When C₁₂H₂₄Ca₂N₆NiO₂₄ [P-1] is calculated with HSE, the calculated energy gap is 3.84 eV.